Simulation summary

Formula; Symmetry; Theory; Remark; Elastic constant C11 [GPa]; Elastic constant C12 [GPa]; Elastic constant C44 [GPa]
Ti; Im-3m; DFT (PBEsol); doubtful: the cell is unstable against strain in DFT; 99.93; 119.4; 39.43